crystal & space group & theory & formation energy [eV/atom] \\
\hline
Cu$_2$F$_5$Ni & Cmcm, no. 63 & r2SCAN+U & -1.78 \\
C$_{13}$H$_{14}$FeO$_5$ & P$\bar{1}$, no. 2 & r2SCAN+rVV10 & -0.32 \\
KTl2PuF6 & P-1 & r2SCAN+U & -2.98 \\
B$_4$CoTa & P6/mmm, no. 191 & r²SCAN & -0.36 \\
BeCa$_2$Ge$_2$O$_7$ & P$\bar{4}$2$_1$m, no. 113 & r²SCAN & -2.61 \\
CoLa$_2$ & R$\bar{3}$m, no. 166 & r²SCAN & 0.04 \\
FeO$_3$Sc & P6$_3$/mmc, no. 194 & r2SCAN+U & -2.79 \\
AuBaPZn$_2$ & I4mm, no. 107 & r²SCAN & -0.63 \\